Within r2SCAN, Mg2Zn2Al3 (C2/m) is found to have a reflection dip wavelength λ_dip of 680 nm and a reflectivity at the dip of 75 %.

Within r²SCAN+rVV10, La2Bi2TeSe (P4mm) is found to have a reflection dip wavelength λ_dip of 640 nm and a reflectivity at the dip of 28 %.

Nb2PdAu (P4/mmm) was studied in r2SCAN, where its reflection dip wavelength λ_dip equals 410 nm and its reflectivity at the dip equals 48 %.

Within r2SCAN, Sc4Pd5Au (C2/m) is found to have a reflection dip wavelength λ_dip of 420 nm and a reflectivity at the dip of 36 %.

Within r2SCAN, LaRuZn3 (P21/m) is found to have a reflection dip wavelength λ_dip of 500 nm and a reflectivity at the dip of 51 %.

Within r²SCAN+rVV10, Sb3Te2S2 (C2/m) is found to have a reflection dip wavelength λ_dip of 530 nm and a reflectivity at the dip of 54 %.

Within r2SCAN, Sr3In2Al2 (Immm) is found to have a reflection dip wavelength λ_dip of 580 nm and a reflectivity at the dip of 45 %.

La4CoBi (C2/c) was studied in r2SCAN, where its reflection dip wavelength λ_dip equals 460 nm and its reflectivity at the dip equals 49 %.